Computed values

Compound & Space group & Theory & Result \\
\hline
tetragonal BaScO₂F & P4/mmm, No. 123 & r²SCAN & static dielectric constant 60.3 \\
1T-HfTe₂ & - & r2SCAN+rVV10 & energy width of the hyperbolic regime 0.00 eV; CIELAB chroma 27; perceptual lightness L* 73; red–green coordinate a* 0.00; b* component in CIE L*a*b* color space 27; flat-surface solar absorptance 57 % \\
monoclinic BaGeP₂S₆ & P2₁, No. 4 & HSE06 & calculated smallest direct band-gap energy Eg,dir 3.35 eV \\
monoclinic Rb₂PbGeBr₆ & Pc, No. 7 & r²SCAN & calculated bandgap energy 2.14 eV \\
SbOF3 & Cmc21 & HSE06 & calculated smallest direct band-gap energy Eg,dir 4.39 eV \\
tetragonal RaCd₂As₂ & I4/mmm, No. 139 & HSE06 & calculated bandgap energy 0.60 eV \\
triclinic WI₄Cl₂ & P-1, No. 2 & r2SCAN+rVV10 & total magnetic moment per atom 0.00 μB/atom \\
Te3O5F2 & P21 & r2SCAN+rVV10 & ρ 5.75 g/cm³; formation energy ΔEcp relative to the most competing phases 31 meV atom⁻¹; E_coh 3.76 eV per atom \\